First-principles data

Formula & Space group & Case & Theory & Remark & Result \\
\hline
low-density non-crystalline InGaZnO4 (mass density 5.24 g/cm³) & - & O vacancy holding one H (charge 0; as H on metal; the missing O was bonded to 2 In and 2 Zn; nearest metals In at 2.1 Å, Zn at 2.4 Å, In at 2.4 Å, Zn at 2.6 Å and Ga at 4.1 Å) & HSE06 & not checked against measurements; a learned potential made the glass & energy relative to the mean of the two neighbouring charge states (positive if this form is never stable) 0.64 eV \\
pseudomorphic Ti on Al(110) & - & 2 monolayers & r²SCAN+rVV10 & - & work function 3.25 eV; shortest distance from the first layer to substrate Al 2.79 Å; magnitude of the top layer's Hirshfeld spin moment per atom 0.64 μB; top layer's d-band centre relative to the Fermi level 1.12 eV \\
benzaldehyde adsorbed on amorphous Si3N4 with 4.3 NH2 and 4.3 NH per nm² & - & coverage 0.86 per nm², reacted: its O on 1 Si, 1 of its C on 1 N, inserted into a surface bond, and in the surface 1 Si-N bond opened and 1 Si-N bond formed & HSE06-D3//r²SCAN+rVV10 & not checked against measurements; one small patch, and a learned potential made the glass; the surface is metastable, as it has a lower form; other products may be lower & reactive adsorption energy from the gas (negative if exothermic) -1.53 eV \\
cyclo[C(C(CH)(CH2))CH(O)CHC(C)CHCH]_ad → cyclo[C(C(C)(CH2))CH(O)CHC(C)CHCH]_ad + H_ad on the (0001) surface of Ru & - & - & harmonic transition-state theory on rev-vdW-DF2 & this method missed its lab check on barriers & log10 of the forward rate constant in s⁻¹ (200 °C) 9.1; log10 of the forward rate constant in s⁻¹ (300 °C) 9.8; log10 of the forward rate constant in s⁻¹ (400 °C) 10.2; log10 of the backward rate constant in s⁻¹ (300 °C, per site at unit coverages) 7.0 \\
TaOsTe4 & Pmn21 & r2SCAN structure, axes a < b < c & r²SCAN + Boltzmann transport with a constant mean free path & not checked against measurements; without dispersion, so weakly bound layers or chains may lie too far apart & transverse orbital magnetoresistance Δρ/ρ (averaged over three axes, with field times mean free path at 100 T nm) 2.3 %; transverse orbital magnetoresistance Δρ/ρ (averaged over three axes, with field times mean free path at 1000 T nm) 97 %; longitudinal orbital magnetoresistance Δρ/ρ (averaged over three axes, with field times mean free path at 100 T nm) 0.65 %; longitudinal orbital magnetoresistance Δρ/ρ (averaged over three axes, with field times mean free path at 1000 T nm) 13 % \\
vacant O site with 2 N occupying 2 adjacent O sites, near the amorphous Al2O3/amorphous InGaZnO4 interface & - & 6.4 Å into the amorphous InGaZnO4 from interface 1 & HSE06 & one site in one model & net spin moment (charge state +1) 1 μB; largest Hirshfeld spin of one atom, on N (charge state +1) 0.77 μB \\
In-Ga-Zn oxide (amorphous, 1:1:4 metal atomic ratio) & - & O atom (bonded to 1 In, 1 Ga and 2 Zn; 3.00 Å from the defect) at an O vacancy holding two H (charge +2; as one H on metal and a hydroxyl; the missing O was bonded to 1 Ga and 2 Zn; nearest metals Ga at 1.8 Å, Zn at 1.9 Å, Zn at 2.9 Å, Ga at 3.3 Å and Zn at 3.4 Å) & HSE06 on r²SCAN geometries & such values missed their lab check; a learned potential made the glass & quadrupole coupling C_Q of ¹⁷O 4.03 MHz \\
monoclinic ZrO2 & P21/c & vanadium (V, which isn't a vacancy) on Zr's site, charge +1 & r²SCAN & - & Bader charge of Zr (one atom 3.8 Å from the defect's centre) 2.67 e; Bader charge of Zr (one atom 3.9 Å from the defect's centre) 2.66 e; Bader charge of O (one atom 4.2 Å from the defect's centre) -1.35 e \\
bare (100) surface of TiN & - & ordered monolayer of the phosphonic acid C10H6F17O3P (R-PO(OH)2 → RPO3* + H2, R = 1H,1H,2H,2H-perfluorodecyl), 3.74 molecules per nm², 2 per cell & rev-vdW-DF2 & this kind of calculation missed its lab check & monolayer thickness (from the uncoated surface's top atom to the molecules', not counting H) 15.6 Å \\
3C-SiC (F-43m) with As on 1.56% of the C sites (7.6×10²⁰ cm⁻³) & - & periodic array of neutral dopants, at the undoped r2SCAN lattice, no spin-orbit coupling & LAK on r²SCAN geometries & not checked against measurements & Fermi level above the conduction band edge (undoped host with as many electrons in jellium) 0.411 eV \\
hydroxylated (0001) slab of wurtzite ZnO (bridging OH: 5.6 nm⁻²) & - & Zn atom (in C2H5O3Zn; bonded to C, and to 2 O of the surface) of the adsorbed product of the step O-ZnEt* + O3 → O-Zn(CH2CH2-OOOH)* (earlier: ZnEt2 binds at O-H and loses Et as C2H6), coverage 0.92 per nm² & HSE06 ΔSCF on r²SCAN+rVV10 geometries & its lab check passed, but had no case like this; the slab has an unscreened polarization field; the slab's own field lowers the top's lines by roughly 0.2 eV against the substrate's; its calibration, in a metal, may not carry over; the product may have lower forms & core-level Zn 2p3/2 binding energy (from the vacuum level of the adsorbate-free surface, calibrated to one measured line) 1024.92 eV \\
gaseous IrOCl3⁺ & - & cation of: trichlorooxoiridium & ωB97M-V//ωB97X-D3(BJ) & - & ground-state spin multiplicity 2 \\
a shorted capacitor of tetragonal (P4mm) BaTiO3 (001) between TiN(001) electrodes & - & 16 cation planes thick, ending in TiO2 below and BaO above, rock-salt TiN strained to fit the film, abrupt single-domain model, at the top electrode & RPBE on r²SCAN+rVV10 geometries & the same calculation in r2SCAN+rVV10 missed its lab check; the electrode is strained by up to 6.1%; carriers spilled into the film in r2SCAN+rVV10, so barriers and fields reflect a pinned band edge, not the interface; rough, as the potential in the film isn't linear; includes any change in the interface's bonding & change in the electron barrier on polarization switching (pointing away from the electrode minus toward it) -0.29 eV \\
MgAl2O4 spinel & Fd-3m & As_O & DD-RSH-CAM & the host's gap may be too wide; this method missed its lab check & transition level above valence band (+3/+1) 4.04 eV; transition level below conduction band (+3/+1) 5.20 eV; transition level above valence band (+1/0) 4.97 eV; transition level below conduction band (+1/0) 4.26 eV; transition level above valence band (0/-1) 5.61 eV; transition level below conduction band (0/-1) 3.63 eV \\
Ti2N & P42/mnm & vacancy-mediated tantalum diffusion, on Ti's site, paired with a vacancy of Ti & r²SCAN & this method missed its lab check & activation energy of diffusion at a fixed vacancy concentration 2.99 eV \\
amorphous Al2O3 surface with an OH density of 7.2 nm⁻² & - & reaction O-[C3H9Si]* + Mo(NtBu)2(NMe2)2 → O-Mo(NtBu)2(NMe2)* + [C3H9Si]NMe2 (Mo(NtBu)2(NMe2)2 = bis(tert-butylimido)bis(dimethylamido)molybdenum) at a full inhibitor layer of (dimethylamino)trimethylsilane (bound by SiMe3(NMe2) + H* → SiC3H9* + C2H7N; 2.7 per nm²), less one molecule per cell,, 1.11 nm² cell, gas at 10 Pa & transition-state theory on rev-vdW-DF2//r²SCAN+rVV10 & not checked against measurements; crowded by its periodic images; one patch of a glass that a learned potential made; the slab has a lower form; with estimated vibrations & log10 of the rate constant of the reaction from the adsorbed state in s⁻¹ (250 °C) -6.5 \\
the Σ13 (320)[001] symmetric tilt grain boundary in CsCl-type IrAl & - & - & r²SCAN + Landauer transport & this method missed its lab check on pure metals' clean boundaries; may not be converged & specific resistance 7.47 fΩ m²; mean electron reflection probability 69.9 %; Landauer conductance per area 0.09358 ×10¹⁵ S/m² \\
reaction Mo((CH3)3CN)2(N(CH3)2)2* + O* → Mo(CH3C(CH2)(CH3)N)((CH3)3CN)(N(CH3)2)2* + OH* on Mo(110) precovered with 4.6 O per nm² & - & 1.75 nm² cell & RPBE//rev-vdW-DF2 & the clean surface's cell may differ in width & energy of the transition state less that on the clean surface, both relative to the gas 1.73 eV \\
nonpolar o-phase (Pbcn) Hf0.5Zr0.5O2 (111) film with 5 layers of metal ions and vacuum on both sides & - & indexed on a 4.9 × 5.7 × 5.2 Å cell, Hf and Zr in alternate planes, with 4 H2O taken up on each face per 48 Å² cell & r²SCAN+rVV10 & the same calculation in HSE06 missed its lab check; some molecules are loosely bound and turn easily; sensitive to the arrangement of H; the k-mesh can miss a band edge & ionisation energy (from the bulk band edge, face with the higher vacuum level) 7.39 eV; ionisation energy (from the bulk band edge, face with the lower vacuum level) 6.64 eV \\
transition state of the gas-phase ligand exchange Nb((CH3)3CN)(N(CH3)2)3 + BH3 → NbH((CH3)3CN)(N(CH3)2)2 + BH2N(CH3)2 & - & singlet path, step 2 of 2 & ωB97X-D3(BJ) & - & magnitude of the imaginary frequency 112 cm-1; Nb-B distance (additional bond between the two reactants) 3.05 Å; Nb-B Mayer bond order (additional bond between the two reactants) 0.16; total Hirshfeld charge on the first reactant's atoms 0.24 e \\
α-cristobalite SiO2(101) with 4.9 single silanols per nm² & - & reaction O-SiMe3* + OH → O-SiMe2(OH)* + Me (ligand's substitution by a radical; following O-H* + SiMe3(NMe2) → O-SiMe3* + HNMe2; the grafted Si is bonded to one O of the surface), 1.63 nm² cell & HSE06-D3(BJ)//r²SCAN+rVV10 & not checked against measurements; a barrierless path may exist; other bonds change too & activation barrier (from an intermediate) 1.41 eV; transition-state energy (relative to the separated reactants) 0.14 eV; reverse barrier (from an intermediate) 2.03 eV \\
CuF⁻ + Cl dissociation channel of electron attachment to an isolated CuFCl molecule & - & - & PBE0-D3(BJ)//ωB97X-D3(BJ) & not checked against measurements & thermochemical threshold energy at 0 K 1.70 eV \\
gas-phase electron-impact dissociative ionization InCl(AsH3) + e⁻ → Cl⁺ + In(AsH3) + 2e⁻ & - & - & r²SCAN-D4//ωB97X-D3(BJ) & not checked against measurements & thermochemical threshold energy at 0 K 17.50 eV \\
the reaction Al(C2H5)(Cp)* → Al(Cp)* + C2H5* on Al/Sc-terminated Al3Sc(111) & - & - & RPBE//rev-vdW-DF2 & - & activation barrier from the adsorbed reactant 0.60 eV \\
gas-phase ion-pair formation e⁻ + MoO2Et → Mo(O)Et⁺ (rearranged) + O⁻ + e⁻ & - & - & B2GP-PLYP-D3(BJ)//ωB97X-D3(BJ) & not checked against measurements; a ground state's spin is unsure & thermochemical threshold energy at 0 K 12.71 eV \\
slab model of the monoclinic HfO2 (001) surface (P21/c, free-standing, 4 cation layers) & - & in-plane lattice relaxed, with areas as cut, bare & HSE06 on r²SCAN+rVV10 geometries & not checked against measurements; the film left that phase as it relaxed, and what it became depends on the search & excess energy per surface area (mean of both faces, relative to the crystal) 1.002 J/m²; energy relative to the bulk monoclinic (P21/c) phase 412.1 meV per cation; magnitude of the difference between its faces' vacuum levels 0.00 eV \\
one Cr atom on free-standing monolayer 1H-WS2 with one S vacancy in the upper face & - & - & rev-vdW-DF2 on r²SCAN+rVV10 geometries & not checked against measurements; assumes that the spin changes freely & barrier to pass through the sheet from where it lands (from above) 3.74 eV; barrier to pass through the sheet from where it lands (from below) 2.41 eV \\
wurtzite AlN & P63mc & Ta_Al, in its lowest form at each charge & HSE06 & not checked against measurements & change in formation energy at a hydrostatic volume change of -1.5% (charge 0) 142 meV; change in formation energy at a hydrostatic volume change of +1.5% (charge 0) -137 meV; change in formation energy at -2% biaxial strain in the (001) plane (charge 0) 474 meV; change in formation energy at +2% biaxial strain in the (001) plane (charge 0) -447 meV; change in formation energy at -1% strain under uniaxial stress along [100] in the most favourable orientation (charge 0) 81 meV; change in formation energy at +1% strain under uniaxial stress along [100] in the most favourable orientation (charge 0) -84 meV \\
In-Ga-Zn oxide (amorphous, 2:1:2 metal atomic ratio) & - & metal with a share of the trapped electrons at an O vacancy holding one H (charge -1; with two electrons trapped on metals) & HSE06 on r²SCAN geometries & such values missed their lab check; a learned potential made the glass; most sites may ionize in a larger cell; some sites aren't minima in HSE06; some sites include a lasting rearrangement of the glass; most sites are probably less stable than at charge +1 & size of the quadrupole coupling C_Q of ⁷¹Ga (mean over 5 sites where that is Ga) 24.1 MHz; size of the quadrupole coupling C_Q of ⁷¹Ga (lowest of 5 sites where that is Ga) 16.1 MHz; size of the quadrupole coupling C_Q of ⁷¹Ga (highest of 5 sites where that is Ga) 29.7 MHz; scatter (1σ) of the size of the quadrupole coupling C_Q of ⁷¹Ga (over 5 sites where that is Ga) 5.7 MHz \\
adsorbed CH3C(CH3)NH species on the N-terminated (10-11) facet of ε-phase TaN & - & - & detailed balance with unit sticking on optB88-vdW//rev-vdW-DF2 & the same calculation in rev-vdW-DF2 missed its lab check on binding energies & log10 of the desorption rate constant in s⁻¹ (200 °C) -13.0; log10 of the desorption rate constant in s⁻¹ (300 °C) -7.4; log10 of the desorption rate constant in s⁻¹ (400 °C) -3.6 \\
pyrrole adsorbed on amorphous Si2N2O with 1.7 NH2, 3.4 OH and 3.4 NH per nm² & - & coverage 0.85 per nm², intact & r²SCAN+rVV10 & one small patch, and a learned potential made the glass; the surface is metastable, as it has a lower form & deformation energy of the surface 0.09 eV; deformation energy of the adsorbate 0.02 eV; interaction energy of the deformed adsorbate and surface -0.80 eV; nonlocal dispersion term of the adsorption energy -0.25 eV \\
zinc blende AlN with Zn on 4.17% of the cation sites and Ti on 4.17% of the cation sites & - & stress-free, one quasi-random Al44Zn2Ti2N48 cell & HSE06 on r²SCAN+rVV10 geometries & not checked against measurements & energy relative to the wurtzite phase 60.4 meV per formula unit \\